First-principles data

[MACE-MPA-0+D3(BJ) (machine-learned potential)] Mo2 S1 Se1 Te2 (#156), point defect Se_Te^{×} (site 2 of 2), 24-atom cell, from the pure elements: formation energy = -0.71 eV
[SevenNet-l3i5 (machine-learned potential)] Ge3 Si5 (#156), point defect Ge_Si^{×} (site 3 of 5), 32-atom cell, Si-rich: formation energy = -0.19 eV
[PBE] Ti2CSn MAX phase (#194), point defect H_i^{×}, 32-atom cell, from the pure elements: formation energy = 0.71 eV
[LDA] Co2CrSi (Fm-3m), neutral Cr-on-Co antisite, 32-atom cell, from the pure elements (remark: doubtful): formation energy = 0.02 eV